| compound | symmetry | case | theory | remark | result |
|---|---|---|---|---|---|
| ScAl3 | Pm-3m | free-standing (111) nanofilm (thickness 4.01 nm), 17-layer slab at 300 K, current in the [1-21] direction | RPBE on rescaled r²SCAN geometries | not checked against measurements | ballistic Landauer conductance per width 20.9 G₀/nm; ballistic conductance per unit cross-sectional area 0.399 ×10¹⁵ S/m²; ballistic conductance per area normalized to the bulk value 0.718; electrical conductivity normalized to the bulk value for the same constant relaxation time 0.521 |
| p(2×2) asymmetric-dimer reconstruction of clean Si(100) | - | C atom (bonded to 3 H and Pt; C-Pt 2.10 Å) of intact adsorbed Pt(MeCp)Me3, θ = 0.85 nm⁻² | PBEsol ΔSCF on r²SCAN+rVV10 geometries | its lab check passed, but had no case like this; partly dissociated, with a bond stretched by over 18%; at best metastable, as a reacted form is lower; a charge-transfer final state, so the main line may lie higher | C 1s XPS peak position on a binding-energy scale zeroed at the adsorbate-free surface's vacuum level and calibrated with one measured line 288.32 eV |
| Si–O bond cleavage by HF in the low-k organosilicate cluster model Si(OSiH3)2(CH3)-OSiH3 in aqueous solution | - | associative attack at 1 molar etchant, with 3 more water molecules included explicitly | LC-ωPBE-D3(BJ)/SMD//B3LYP-D4 | this method missed its lab check | G(reactant complex) − G(separated reactants) at 25 °C 31.0 kJ/mol; first transition-state Gibbs energy referenced to infinitely separated reactants (silicon–fluorine bond formation and 2 hydrogen transfers, 25 °C) 73.7 kJ/mol; Gibbs free energy change for forming the intermediate adduct from the separated reactants at 25 °C 72.5 kJ/mol; product-complex free energy at 25 °C, referenced to the free reactants 26.2 kJ/mol |
| hydroxylated α-Al2O3(0001) surface (15.3 bridging OH nm⁻²) | - | reaction O-H* + O-SiH2I* → (O)2SiH2* + HI (later ligand exchange; following O-H* + SiH2I2 → O-SiH2I* + HI; the grafted Si is bonded to one O of the surface), in-plane supercell area 1.37 nm² | r²SCAN+rVV10 | this method missed its lab check on barriers; a lower path may exist; other bonds change too; the products lie above the transition state; the saddle covers only part of the step | overall energy barrier including desorption (largest rise from any state to a later one) 1.02 eV |
| one Se atom on free-standing monolayer h-BN with a single N vacancy | - | the relaxed defect's two sides differ, and one is called the upper, where it lands from above | RPBE-D3(0) on r²SCAN+rVV10 geometries | - | total magnetization 1 μ_B |
| one Pd atom on free-standing monolayer 1H-MoS2 with a vacancy of one Mo and three of its S neighbours (cut from the upper face) | - | - | r²SCAN+rVV10 | not checked against measurements; assumes that the spin changes freely; leaving the opening costs more | energy barrier for penetration through the sheet from above, measured from the landing site 0.70 eV; through-sheet diffusion barrier from below, starting at the landing site 0.07 eV |
| amorphous InGaZnO4 of low density (5.24 g/cm³) | - | O atom (bonded to 1 In and 2 Ga; 2.87 Å from the defect) at an O vacancy holding two H (charge +2; as one H on metal and a hydroxyl; the missing O was bonded to 2 Ga and 1 Zn; nearest metals Ga at 1.9 Å, Ga at 1.9 Å, Zn at 2.6 Å, In at 3.6 Å and Ga at 3.8 Å) | LAK on r²SCAN geometries | such values missed their lab check; a learned potential made the glass; the sign means little, as η is near 1 | ¹⁷O quadrupole coupling C_Q (eQV_zz/h) -3.80 MHz |
| As in place of one Si atom 4.9 Å below the Ni/Si-terminated NiSi(111) surface | - | axes b < a < c | rev-vdW-DF2 | this method missed its lab check on pure metals | ΔE for host + AsH3(g) → host with As in place of one Si + 3/2 H2(g) + Si(s) -0.14 eV |
| MoSi2 | I4/mmm | 1/2[1-11](110) slip, interlayer gap 2.25 Å at the cut, equibiaxial tensile strain of 2% within the slip plane | r²SCAN | not checked against measurements | unstable stacking-fault energy, also relaxed sideways 2115 mJ/m²; position of the unstable stacking fault as a fraction of the slip vector (normal and lateral relaxation) 0.28 |
| substitutional nitrogen impurity (N_O) in an amorphous oxide of Ga and Zn in the atomic ratio 1:5 | - | O site, originally CN = 3 with r(O–Zn) = 1.88, 1.90 Å and r(O–Ga) = 1.98 Å | r²SCAN | a learned potential made the glass; not checked against measurements, and a related check on crystals missed; one site in one model; includes a lasting rearrangement of the glass | reaction energy E_r for occupying the vacant O site from ½N2 (charge state going from 0 to -1, electron chemical potential at the CBM, negative if downhill) 1.23 eV; reaction energy E_r for occupying the vacant O site from ½N2 (charge state going from +2 to -1, electron chemical potential at the CBM, negative if downhill) 1.06 eV |
| a-SiO2 with an OH site density of 4.1 sites/nm² | - | tetrakis(dimethylamido)molybdenum adsorbed on a full inhibitor layer of acetic acid (bound by AcOH + OH* → C2H3O2* + H2O; 3.4 per nm²), 1.45 nm² surface unit cell, gas-phase pressure of 10 Pa | transition-state theory on rev-vdW-DF2//r²SCAN+rVV10 | not checked against measurements; one patch of a glass that a learned potential made; the slab has a lower form; with estimated vibrations | log10(equilibrium coverage) of the molecularly adsorbed species at 250 °C, as a fraction of sites and with reactions neglected -12.9 |
| amorphous In-Ga-Zn oxide (In:Ga:Zn = 1:3:2) | - | O atom (neighbours Ga at 1.82 Å (which has 3 O), Ga at 1.87 Å (4 O), Zn at 1.96 Å (4 O); 2.89 Å from the defect) at an O vacancy (charge +1; the missing O was bonded to 3 Ga; nearest metals Ga at 1.7 Å, Ga at 1.9 Å, Ga at 2.2 Å, Ga at 3.4 Å and Ga at 3.5 Å) | LAK on r²SCAN geometries | not checked against measurements; a learned potential made the glass; this form is never the stable one in HSE06 | A_iso(¹⁷O) -37.8 MHz; principal value of A(¹⁷O) with the smallest magnitude -25.9 MHz; intermediate-magnitude principal value of the ¹⁷O hyperfine tensor -26.2 MHz; ¹⁷O HFC tensor principal value of greatest magnitude -61.4 MHz |
| MoP | P-6m2 | WC structure, under uniaxial tensile stress along [2-1-10] | PBEsol | not checked against measurements | engineering tensile strain at peak stress 15 % |
| Si dangling bond (backed by three Si) near the interface of HfO2/nitrided SiO2 on Si(001) | - | 1.1 Å deep in Si, interface 1, top SiO2/Si(001) interface | r²SCAN | one site in one model; the same calculation in HSE06 failed its lab check | Fermi energy relative to the Si VBM at which charge states +1 and 0 are equally stable 0.11 eV; Fermi energy relative to the Si VBM at which charge states 0 and -1 are equally stable 0.47 eV |
| reaction of adsorbed TiHCl3 with adsorbed H to give adsorbed TiCl3 and adsorbed H2 on Al-terminated γ-TiAl(110) | - | - | harmonic transition-state theory on r²SCAN+rVV10//rev-vdW-DF2 | the same calculation in rev-vdW-DF2 missed its lab check on barriers; the saddle is only one stage's, and another may be higher; DFT didn't follow the whole path; the slab's lower magnetic state isn't used | log10 of the forward reaction rate per site in s⁻¹ at unit coverages and 200 °C -2.6; log10 of the forward reaction rate per site in s⁻¹ at unit coverages and 300 °C 0.3; log10 of the forward reaction rate per site in s⁻¹ at unit coverages and 400 °C 2.2 |
| zero-bias junction of w-GaN(0001) with C-terminated TaC(111) on both sides | - | 8 cation planes thick, rock-salt TaC strained to fit the film, single domain, planes counted from the interface that the polarization points away from | r²SCAN+rVV10 | not checked against measurements; an interface reacted | layer-resolved out-of-plane cation–anion polar shift (cation layer 7) 0.65 Å; layer-resolved out-of-plane cation–anion polar shift (cation layer 8) 0.66 Å |
| amorphous HfO2 with F (rearranged, 5.0 HF adsorbed per nm²) | - | removal of one surface atom as H2O(g), 1.20 nm² slab cell | HSE06//r²SCAN+rVV10 | not checked against measurements; a rebuilt layer, which a real surface needn't reach; an upper bound; one patch of a glass that a learned potential made | removal energy of the most easily removed site found, with surface species providing any ligands 0.71 eV |
| aqueous oxidation of the Si-Ge bond of SiH-Ge at a corner of a ten-atom cage cut from silicon and capped with H, as on a (111) face, with Si elsewhere (a cluster model of SiGe) by H2O2 | - | microsolvated by 3 additional H2O, c(etchant) = 1 mol/L, oxidation in multiple steps | PBE0-D3(BJ)/SMD//B3LYP-D4 | this method missed its lab check | G(reactant complex) − G(separated reactants) at 25 °C 28.0 kJ/mol; Gibbs free energy change for forming the intermediate adduct from the separated reactants at 25 °C 95.1 kJ/mol; ΔG(isolated reactants → TS2) at 25 °C (Ge-O formation, Si-Ge and O-O cleavage and H transfer in TS2) 123.2 kJ/mol; product-complex free energy at 25 °C, referenced to the free reactants -356.4 kJ/mol |
| YAl2 | Fd-3m | yttrium atoms randomly occupying aluminum lattice sites, c = 5.9/100 per lattice site, or 9% relative to Al sites only, static ions, directional average | LDA + Kubo-Greenwood on PBEsol geometries | not checked against measurements | ρ_0 159 μΩ cm; residual resistivity per unit defect concentration 27 μΩ cm per % of sites |
| gas-phase reaction e + SiCl3(NH2) → SiCl2(NH2) + Cl⁺ + 2e | - | - | CCSD(T)//ωB97X-D3(BJ) | not checked against measurements | reaction threshold energy from thermochemistry at 0 K 17.67 eV |
| Br⁺ elimination from CFClBr⁺ in vacuum to yield CFCl | - | - | ωB97M-V//ωB97X-D3(BJ) | not checked against measurements | E_diss at 0 K 5.44 eV |
| the reaction cyclo[C(CH3)CH2CH2CH2CH2]* → cyclo[C(CH3)CH2CH2CH2CH]* + H* on Rh(211) | - | - | harmonic transition-state theory on RPBE//rev-vdW-DF2 | - | log10 k_f(200 °C) in s⁻¹ 13.0; log10 k_f(300 °C) in s⁻¹ 13.0; log10 k_f(400 °C) in s⁻¹ 13.0; log10 of the reverse reaction rate per site in s⁻¹ at unit coverages and 300 °C 6.9 |
| free-standing (101) slab of tetragonal (P42/nmc) ZrO2 with 6 cation layers | - | indexed on a 3.6 × 3.6 × 5.2 Å cell, bare, doped with 1 La for Zr and 1 interstitial H per 45 Å² cell, dopants in the second cation layer | one-shot HSE06 on r²SCAN+rVV10 orbitals and geometries | the same calculation in r2SCAN+rVV10 missed its lab check | segregation energy relative to the film center (negative if favorable) -0.402 eV per La |
| gaseous Pt(OH)⁻ | - | singlet, anion of: hydroxoplatinum | ωB97M-V//ωB97X-D3(BJ) | - | singlet–triplet electronic energy gap (E_T − E_S) 0.44 eV |
| cleavage of the Ta–O bond by H3PO4 in water for the TaO(OH)2-OTaO(OH)2 cluster model of Ta2O5 | - | 3 extra explicit H2O, [etchant] = 1 M, incoming ligand coordinates to the metal first | PBE0-D3(BJ)/SMD//B3LYP-D4 | this method missed its lab check; includes the metal's uptake of water; the metal may hold too few waters; forms with a further bridge, which can be much lower, were left out | G(reactant complex) − G(separated reactants) at 25 °C -64.9 kJ/mol; Gibbs energy of activation Δ‡G for TS1 measured from the isolated reactants (formation of the Ta-O bond, 25 °C) -50.9 kJ/mol; ΔG of the first intermediate (bond unbroken, new non-aqua ligand on the metal) vs. separated reactants at 25 °C -82.3 kJ/mol; G(TS2, 2 H transfers) − G(separated reactants) at 25 °C -59.4 kJ/mol; second-intermediate free energy referenced to the free reactants (bond not yet broken, entering group other than water bonded to the metal, 25 °C) -79.2 kJ/mol; ΔG‡ for Ta-O bond cleavage via TS3 measured from the separated reactants at 25 °C -41.1 kJ/mol |
| hexagonal La2O3 | P-3m1 | oxygen-site vacancy, charge +1, spin 1/2, on the O site with 6 La at a mean 2.73 Å, about D3d symmetry, nucleus: O with 6 La at 2.69 to 2.76 Å, 5.11 Å from the atom with the most spin, mean of 2 alike | DD-PBE0 on HSE06 geometries | - | ¹⁷O isotropic hyperfine coupling constant -0.54 MHz; anisotropic ¹⁷O hyperfine coupling constant b (A∥ = a + 2b) -0.07 MHz; C_Q(¹⁷O) 0.58 MHz; Voronoi atomic spin population ρ 0.000 electrons |
| Si2ON2 | Cmc2_1 | arsenic atom occupying a silicon lattice site | r²SCAN | - | Bader charge on As for defect charge state q = +1 2.59 e; Bader charge on As for defect charge state q = -1 1.61 e; Bader charge on As for defect charge state q = -3 0.61 e; Bader charge on As for defect charge state q = -4 0.01 e |
| substitutional Mg at the Ta site 1.3 Å below the Al-terminated Al3Ta(110) surface | - | - | RPBE on rescaled rev-vdW-DF2 geometries | the same calculation in rev-vdW-DF2 missed its lab check on pure metals | energy to replace one tantalum atom with magnesium using the elemental solids as reservoirs 1.24 eV; segregation energy relative to the equivalent site 4.0 Å below the surface (negative if this site is favored) -0.37 eV |
| Ag | - | diffusion of the Co(Ag)-V(Ag) complex, path: the lowest for long-range travel | r²SCAN | a rival form or path lies close; the same calculation in PBEsol missed its lab check | lowest principal value of the elastic dipole difference, saddle point minus orientation-averaged ground state (positive = expansive) 0.0 eV; middle principal value of the elastic dipole difference between the transition state and the orientational average of the ground state, positive for expansion 1.2 eV; maximum eigenvalue of the elastic dipole difference P_saddle − ⟨P_gs⟩, with ⟨ ⟩ the average over orientations (positive = expansive) 5.2 eV |
| 4H-SiC | P6_3mc | defect pair of a fluorine atom occupying a carbon lattice site and a phosphorus atom occupying a silicon lattice site, 4H polytype, charge +1, spin 1/2, on the hexagonal site of Si and the quasi-cubic site of C, about C1 symmetry, nucleus: Si with 4 C at 1.88 to 1.89 Å, 2.94 Å from the atom with the most spin | r²SCAN on HSE06 geometries | - | Voronoi atomic spin population ρ 0.027 electrons |
| clean W(110) | - | (cyclopentadienyl)trimethoxohafnium adsorbed on a full inhibitor layer of butanethiol (bound by BuSH → C4H9* + S* + ½ H2; 2.7 per nm²), less one molecule per cell,, in-plane cell area 1.48 nm² | transition-state theory on r²SCAN+rVV10 | not checked against measurements; with estimated vibrations | molecular desorption activation energy from the local Arrhenius slope at 250 °C 0.94 eV; log10 of the pre-exponential for desorption of the adsorbed molecule without reaction, in s⁻¹, at 250 °C 18.3; log10(k_des/s⁻¹) for molecular desorption at 150 °C 7.2; log10(k_des/s⁻¹) for molecular desorption at 250 °C 9.3; log10(k_des/s⁻¹) for molecular desorption at 350 °C 10.7 |
| zinc-blende ZnS(110), with one H2S for each top Zn, a third of them split into SH and H | - | Cl atom (in Cl3Hf; bonded to Hf; one of 3 alike) of the adsorbed product of the step S-H* + HfCl4 → S-HfCl3* + HCl, θ = 0.82 nm⁻² | PBEsol ΔSCF on r²SCAN+rVV10 geometries | its lab check passed, but had no case like this; the surface is metastable, as it has a lower form; the product may have lower forms | Cl 2p3/2 XPS peak position on a binding-energy scale zeroed at the adsorbate-free surface's vacuum level and calibrated with one measured line 203.41 eV |